With B3LYP-D4/C-PCM with no outer waters, we obtain for the water-solvated [Co(C4H5NO4)(H2O)3] complex (octahedral, quartet, ligand bound by 1 amine N and 2 carboxyl O; ligand, in any protonation state: L-aspartate) a O-H bond length of the most positive H of 0.971 Å, a zero-point energy of 456.8 kJ/mol and a coordination number of Co of 6.

With B3LYP-D4/C-PCM with no outer waters, we obtain for [VO(H3SiO4)(H2O)4]+ (solvent: water) (distorted octahedral, doublet, ligand bound by 1 O, protonated at O ×3; ligand, in any protonation state: silicate) a O-H bond length of the most positive H of 0.972 Å, a zero-point energy of 397.7 kJ/mol and a coordination number of V of 6.

Calculations on [Au(NO3)2(H2O)2]+ (solvent: water) (square planar, singlet, ligand bound by 2 O; ligand, in any protonation state: nitrate) with B3LYP-D4/C-PCM with no outer waters yield a O-H bond length of the most positive H of 0.980 Å, a zero-point energy of 220.7 kJ/mol and a coordination number of Au of 4.

With B3LYP-D4/C-PCM with no outer waters, we obtain for [Mn(C2H6O7P2)(H2O)4]+ (solvent: water) (octahedral, quintet, ligand bound by 2 phosphoryl O, protonated at alcohol O and phosphoryl O ×2; ligand, in any protonation state: 1-hydroxyethane-1,1-diphosphonate) a O-H bond length of the most positive H of 0.974 Å, a zero-point energy of 546.5 kJ/mol and a coordination number of Mn of 6.